DFT-r2SCAN run on a-InGaZnO4 (low density, 5.24 g/cc), In atom (bonded to 5 O; 3.72 Å from the defect) at interstitial H (charge -1; as H on metal; nearest metals In at 1.8 Å, In at 2.9 Å, Zn at 3.3 Å, In at 3.4 Å and Zn at 3.5 Å) (remark: not checked against measurements; a learned potential made the glass; usually not the lowest form at this charge; without the cell's charged background, about 0.2 eV higher per unit of positive charge; with the core hole its sign may differ) finished: initial-state In 1s core-level shift (CLS) from the mean In binding energy in the defect-free film = -0.16 eV, defect-induced initial-state shift in the In 1s binding energy of the same atom = -0.12 eV